Computed values

SrHg2In2 in I4/mmm (r2SCAN structure) was studied in LAK, where its Fermi velocity averaged over the Fermi surface equals 9.91 ×10⁵ m/s.
Within r2SCAN + SOC, RhNiP in P4/nmm (after r2SCAN structural relaxation) is found to have a Fermi velocity averaged over the Fermi surface of 6.42 ×10⁵ m/s.
Within HSE06 hybrid DFT, MoHfP in P-62m (after r2SCAN structural relaxation) is found to have a Fermi velocity averaged over the Fermi surface of 4.44 ×10⁵ m/s.
Within r2SCAN + SOC, Ta5Sb4 in I4/m (after r2SCAN structural relaxation) is found to have a Fermi velocity averaged over the Fermi surface of 3.60 ×10⁵ m/s.
SrPdIn4 in Cmcm (r2SCAN structure, axes a < c < b) was studied in r2SCAN + SOC, where its Fermi velocity averaged over the Fermi surface equals 8.53 ×10⁵ m/s.
Sn2Lu in Cmcm (r2SCAN-relaxed structure, c < a < b) was studied in DFT (PBEsol), where its Fermi velocity averaged over the Fermi surface equals 8.48 ×10⁵ m/s.
filled beta-Mn-type Pd2Mo3N (after r2SCAN structural relaxation) was studied in r2SCAN + SOC, where its Fermi velocity averaged over the Fermi surface equals 2.31 ×10⁵ m/s.
Within r2SCAN + SOC, HfRhSn in P-62m (r2SCAN structure) is found to have a Fermi velocity averaged over the Fermi surface of 4.87 ×10⁵ m/s.
Within HSE06 hybrid DFT, Ru3YB2 in P6/mmm (after r2SCAN structural relaxation) is found to have a Fermi velocity averaged over the Fermi surface of 4.95 ×10⁵ m/s.
Within HSE06 hybrid DFT, Ir3La in R-3m (after r2SCAN structural relaxation) is found to have a Fermi velocity averaged over the Fermi surface of 3.57 ×10⁵ m/s.
Within r2SCAN + SOC, ZrGa2 in Cmmm (r2SCAN structure, axes a < c < b) is found to have a Fermi velocity averaged over the Fermi surface of 6.54 ×10⁵ m/s.
Pt2CdZn in P4/mmm (r2SCAN structure) was studied in r2SCAN meta-GGA, where its Fermi velocity averaged over the Fermi surface equals 12.2 ×10⁵ m/s.
Within r2SCAN + SOC, tetragonal pentamolybdenum trisilicide in I4/mcm (after r2SCAN structural relaxation) is found to have a Fermi velocity averaged over the Fermi surface of 3.74 ×10⁵ m/s.
Within r2SCAN + SOC, B19 CdAu in Pmma (at the r2SCAN equilibrium geometry, lattice constants ordered b < a < c) is found to have a Fermi velocity averaged over the Fermi surface of 14.6 ×10⁵ m/s.
AlLu2Si2 in Immm (structure optimized with r2SCAN, axes chosen so that c > b > a) was studied in DFT (PBEsol), where its Fermi velocity averaged over the Fermi surface equals 5.86 ×10⁵ m/s.
Within HSE06 hybrid DFT, Nb3Be2 in P4/mbm (r2SCAN structure) is found to have a Fermi velocity averaged over the Fermi surface of 4.53 ×10⁵ m/s.